Simulation summary

r²SCAN gives CuGa2Sc3 (P4/mmm, no. 123) an Im ε_inter at ħω = 3 eV of 14 and an Im ε_inter at ħω = 5 eV of 10.
r²SCAN gives CaPtZr (P4/nmm, no. 129) an Im ε_inter at ħω = 0.5 eV of 37, an Im ε_inter at ħω = 0.75 eV of 17, an Im ε_inter at ħω = 1 eV of 11, an Im ε_inter at ħω = 1.25 eV of 8.0, an Im ε_inter at ħω = 1.5 eV of 9.1 and an Im ε_inter at ħω = 2 eV of 17.
r²SCAN predicts that IrRhV6 (Pm-3, no. 200) has an Im ε_inter at ħω = 0.5 eV of 77, an Im ε_inter at ħω = 0.75 eV of 94, an Im ε_inter at ħω = 1 eV of 53, an Im ε_inter at ħω = 1.25 eV of 52, an Im ε_inter at ħω = 1.5 eV of 56 and an Im ε_inter at ħω = 2 eV of 40.
r²SCAN+rVV10 gives As3BiSb2Y6 (C2/m, no. 12) an Im ε_inter at ħω = 3 eV of 11 and an Im ε_inter at ħω = 5 eV of 9.8.
r²SCAN gives C2CaFeMn (I-4m2, no. 119) an Im ε_inter at ħω = 3 eV of 9.7 and an Im ε_inter at ħω = 5 eV of 8.6.
r²SCAN+rVV10 gives As2La6PSb3 (C2/m, no. 12) an Im ε_inter at ħω = 0.5 eV of 8.1, an Im ε_inter at ħω = 0.75 eV of 12, an Im ε_inter at ħω = 1 eV of 11, an Im ε_inter at ħω = 1.25 eV of 10, an Im ε_inter at ħω = 1.5 eV of 11 and an Im ε_inter at ħω = 2 eV of 8.1.
r²SCAN gives Ni3Sn (Pmmn, no. 59) an Im ε_inter at ħω = 0.5 eV of 70, an Im ε_inter at ħω = 0.75 eV of 43, an Im ε_inter at ħω = 1 eV of 33, an Im ε_inter at ħω = 1.25 eV of 29, an Im ε_inter at ħω = 1.5 eV of 24 and an Im ε_inter at ħω = 2 eV of 15.
r²SCAN predicts that MgNiSi (P4/nmm, no. 129) has an Im ε_inter at ħω = 3 eV of 9.4 and an Im ε_inter at ħω = 5 eV of 7.0.
r²SCAN+rVV10 predicts that IrMgSr2 (R3m, no. 160) has an Im ε_inter at ħω = 3 eV of 6.7 and an Im ε_inter at ħω = 5 eV of 2.0.
r²SCAN gives AuCa2Pd3Sn4 (P-4m2, no. 115) an Im ε_inter at ħω = 0.5 eV of 75, an Im ε_inter at ħω = 0.75 eV of 39, an Im ε_inter at ħω = 1 eV of 26, an Im ε_inter at ħω = 1.25 eV of 22, an Im ε_inter at ħω = 1.5 eV of 20 and an Im ε_inter at ħω = 2 eV of 8.9.
r²SCAN gives Au5Ca2Sn (I4mm, no. 107) an Im ε_inter at ħω = 0.5 eV of 68, an Im ε_inter at ħω = 0.75 eV of 42, an Im ε_inter at ħω = 1 eV of 33, an Im ε_inter at ħω = 1.25 eV of 25, an Im ε_inter at ħω = 1.5 eV of 22 and an Im ε_inter at ħω = 2 eV of 15.
r²SCAN predicts that InPt3 (I4/mmm, no. 139) has an Im ε_inter at ħω = 3 eV of 14 and an Im ε_inter at ħω = 5 eV of 5.8.
r²SCAN predicts that Ca2CuNRh (P4/mmm, no. 123) has an Im ε_inter at ħω = 3 eV of 6.0 and an Im ε_inter at ħω = 5 eV of 3.0.
r²SCAN predicts that Co3Pt5 (P4/mmm, no. 123) has an Im ε_inter at ħω = 3 eV of 13 and an Im ε_inter at ħω = 5 eV of 6.2.
r²SCAN predicts that Cu2TiTe3 (C2/m) has an Im ε_inter at ħω = 0.5 eV of 9.1, an Im ε_inter at ħω = 0.75 eV of 9.7, an Im ε_inter at ħω = 1 eV of 10, an Im ε_inter at ħω = 1.25 eV of 12, an Im ε_inter at ħω = 1.5 eV of 14 and an Im ε_inter at ħω = 2 eV of 14.
r²SCAN predicts that Ca2Ga3Ni (P6_3/mmc, no. 194) has an Im ε_inter at ħω = 3 eV of 16 and an Im ε_inter at ħω = 5 eV of 7.0.